CaRh2Si (010) surface (Pnma, orthorhombic); DFT-r2SCAN; surface energy: 1.30 J/m²
LiGaGe2Te6 (010) surface (Cc, monoclinic); DFT-r2SCAN (remark: perhaps lowered by a distortion); surface energy: 0.32 J/m²
HfAu (221) surface (Pm-3m, cubic); DFT-PBEsol; surface energy: 1.73 J/m²
La2SnO5 (110) surface (C2/c, monoclinic); r2SCAN+rVV10 (remark: perhaps lowered by a distortion); surface energy: 0.91 J/m²
BaSiO3 (P212121), (001) surface; DFT-r2SCAN; surface energy: 0.48 J/m²
chalcopyrite copper indium sulfide (102) surface; DFT-r2SCAN; surface energy: 0.57 J/m²
VFe4Co (10-10) surface (P3m1, trigonal); DFT-r2SCAN; surface energy: 2.75 J/m²
Fe4Ge (110) surface (I4/m, tetragonal); DFT-r2SCAN; surface energy: 1.79 J/m²
LaSnO (P4/nmm), (100) surface; r2SCAN+rVV10; surface energy: 0.84 J/m²
Cr5B3 (I4/mcm), (310) surface, no spin; DFT-r2SCAN; surface energy: 3.86 J/m²
MgGa2SiN4 (120) surface (Pmn21, orthorhombic); r2SCAN+rVV10; surface energy: 2.16 J/m²
Pd4As3Se5 (10-11) surface (R3, rhombohedral); DFT-r2SCAN; surface energy: 0.41 J/m²
Hg2BeTe3 (33-1) surface (Cc, monoclinic); r2SCAN+rVV10; surface energy: 0.34 J/m²
Li2BaMg10 (021) surface (Fmmm, orthorhombic); DFT-r2SCAN; surface energy: 0.71 J/m²
Sc5GeSe5 (010) surface (C2/m, monoclinic); r2SCAN+rVV10; surface energy: 0.69 J/m²
KLi3PbO4 (P-1), (010) surface; DFT-r2SCAN; surface energy: 0.54 J/m²